Task: estimate the HSE06 result for a neutral Nb vacancy (next to 4 Nb and 4 W) in Nb5W [Cmmm] (24-atom cell).
Answer: density of electronic states g(E) within roughly 0.4 eV on either side of the Fermi level 0.975 states/eV per atom

Task: estimate the WC result for the Ru-Rh-Co-Ni compound RuRhCo₂Ni [Cm, no. 8].
Answer: density of electronic states g(E) within roughly 0.4 eV on either side of the Fermi level 1.514 states/eV per atom, spin polarization ratio near the Fermi energy -13.79 % and largest atomic spin magnetic moment 1.400 μB

Q: What does optB88-vdW give for a W_Sr center (site 1 of 2) in lithium strontium ruthenium oxide LiSr₃Ru₂O₉ [P3̄, no. 147] (1 in 9)?
A: The density of electronic states g(E) within roughly 0.4 eV on either side of the Fermi level is 0.503 states/eV per atom.

Task: estimate the rev-vdW-DF2 result for the Ba-Pt-Cu compound Ba₂PtCu [R3m, no. 160].
Answer: density of electronic states g(E) within roughly 0.4 eV on either side of the Fermi level 0.733 states/eV per atom

Task: estimate the LDA result for the magnesium ruthenium arsenide MgRuAs [Pnma, no. 62].
Answer: density of electronic states g(E) within roughly 0.4 eV on either side of the Fermi level 0.454 states/eV per atom

Q: What does r2SCAN-L give for Co substituting for Ni in Sc3PdNi2 [P4/mmm] (1 in 8)?
A: The density of electronic states g(E) within roughly 0.4 eV on either side of the Fermi level is 0.687 states/eV per atom.

Q: What does r2SCAN give for a V_Sn⁰ center in Zr-Ni-Sn compound Zr₄NiSn [P4/mcc, no. 124] (24-atom cell)?
A: The density of electronic states g(E) within roughly 0.4 eV on either side of the Fermi level is 1.156 states/eV per atom.

Q: What does LDA give for SrCu2O3 [Cmmm]?
A: The density of electronic states g(E) within roughly 0.4 eV on either side of the Fermi level is 0.296 states/eV per atom.

Task: estimate the r2SCAN result for Pd substituting for Rh (site 4 of 4) in Ru2Rh [P3m1] (25% Pd).
Answer: density of electronic states g(E) within roughly 0.4 eV on either side of the Fermi level 0.987 states/eV per atom

Q: What does PBEsol give for the Zr-Hf-Ta-Co compound ZrHfTa₃Co [I4/mmm, no. 139]?
A: The density of electronic states g(E) within roughly 0.4 eV on either side of the Fermi level is 1.103 states/eV per atom and the excess enthalpy over a mechanical mixture of P4/mmm ZrHf₄Co and P4/mmm ZrTa₄Co is 8.607 meV/atom.

Q: What does r2SCAN give for Ti17Sn [P6/mmm] (close pair)?
A: The density of electronic states g(E) within roughly 0.4 eV on either side of the Fermi level is 1.008 states/eV per atom and the pair association energy (negative favors association) is 0.682 eV.

Task: estimate the rSCAN result for the Zr-Ti-Ga-Bi compound Zr₃Ti₃GaBi₂ [P6̄2m, no. 189].
Answer: density of electronic states g(E) within roughly 0.4 eV on either side of the Fermi level 0.469 states/eV per atom

Q: What does PBEsol give for a Bᵢ⁰ center in chromium nickel telluride CrNi₃Te₄ [P4̄3m, no. 215] (32-atom cell)?
A: The density of electronic states g(E) within roughly 0.4 eV on either side of the Fermi level is 0.693 states/eV per atom, the spin polarization ratio near the Fermi energy is -1.97 %, the net spin magnetization integrated over the cell is 0.766 μB and the largest atomic spin magnetic moment is 0.794 μB.

Q: What does PBEsol give for a Ba_Ta center in tantalum nitride Ta₂N [P3̄1m, no. 162] (1 in 18)?
A: The density of electronic states g(E) within roughly 0.4 eV on either side of the Fermi level is 0.365 states/eV per atom.

Q: What does HSE06 give for a Ge_C center (site 2 of 4) in tantalum niobium carbide Ta₄Nb₃C₇ [R3̄m, no. 166] (14.3% Ge)?
A: The density of electronic states g(E) within roughly 0.4 eV on either side of the Fermi level is 0.339 states/eV per atom.

Task: estimate the rVV10 result for a neutral Ta vacancy (site 2 of 2) in Ta2Nb2MoSe10 [R3m] (45-atom cell).
Answer: density of electronic states g(E) within roughly 0.4 eV on either side of the Fermi level 0.591 states/eV per atom

Task: estimate the HSE06 result for Mg3Pt12Ag [P4/mmm].
Answer: density of electronic states g(E) within roughly 0.4 eV on either side of the Fermi level 0.612 states/eV per atom

Task: estimate the LDA result for Pt substituting for Pd (site 2 of 3) in Ba2Pd4SbBi3 [C222] (1 in 12).
Answer: density of electronic states g(E) within roughly 0.4 eV on either side of the Fermi level 0.518 states/eV per atom

Q: What does r2SCAN give for a V_Sr⁰ center in Sr-Au-Ag compound SrAu₃Ag₂ [P6/mmm, no. 191] (36-atom cell) (remark: doubtful)?
A: The density of electronic states g(E) within roughly 0.4 eV on either side of the Fermi level is 0.324 states/eV per atom.

Q: What does r2SCAN give for a Sn_Al center in Ca-Mg-Al compound Ca₂MgAl₃ [R3̄m, no. 166] (1 in 24)?
A: The density of electronic states g(E) within roughly 0.4 eV on either side of the Fermi level is 0.494 states/eV per atom.

Task: estimate the PBEsol result for a V_Pd⁰ center (12-fold site) in Hf-Pd-Zn compound HfPd₅Zn [P4/mmm, no. 123] (28-atom cell).
Answer: density of electronic states g(E) within roughly 0.4 eV on either side of the Fermi level 0.495 states/eV per atom

Q: What does HSE12s give for HfPdZn4 [P6/mmm]?
A: The density of electronic states g(E) within roughly 0.4 eV on either side of the Fermi level is 0.258 states/eV per atom.

Q: What does r2SCAN give for a V_Ir⁰ center in antifluorite K₂IrBr₆ (36-atom cell)?
A: The density of electronic states g(E) within roughly 0.4 eV on either side of the Fermi level is 1.090 states/eV per atom.

Q: What does optPBE-vdW give for the Hf-Zr-Mn-Zn compound Hf₄Zr₂MnZn₅ [Cm, no. 8]?
A: The density of electronic states g(E) within roughly 0.4 eV on either side of the Fermi level is 0.534 states/eV per atom.